Calculated properties

SG4 gives a Li substitutional on Cu (next to 2 Al, 6 Cu, 2 Nb and 2 Ta) in tetragonal Al3Cu3NbTa [P4mm, tetragonal] (1-in-12 replacement) a density of states within about 0.4 eV of the Fermi level of 0.569 states/eV per atom.
r²SCAN+D3(BJ) predicts that an I substitutional on Te in trigonal HfSTe [P-3m1, trigonal] (1-in-8 replacement) has a density of states within about 0.4 eV of the Fermi level of 0.313 states/eV per atom.
HSE06 gives a neutral Cu-on-Ge antisite in cubic CuRh2Ge [Fm-3m, cubic] (32-atom supercell) a density of states within about 0.4 eV of the Fermi level of 0.350 states/eV per atom.
SOGGA predicts that a Cu substitutional on Ni in orthorhombic NiZrSi2 [Cmcm, orthorhombic] (1-in-8 replacement) has a density of states within about 0.4 eV of the Fermi level of 0.278 states/eV per atom.